- bare RuAl (110) substrate, Cl atom (bonded to Al and 2 Ru of the surface; one of 2 alike) of reacted SnCl4 (split into Cl2Sn (on Ru) and 2 × Cl (on Al and Ru)), adsorbed at an areal density of 1.00/nm²: r2SCAN+rVV10 (remark: other products may be lower) bond length Cl-Al (to the surface) 2.40 Å, shortest bond length Cl-Ru (to the surface) 2.47 Å, longest bond length Cl-Ru (to the surface) 2.49 Å, height above the adsorbate-free surface's top heavy atom 1.9 Å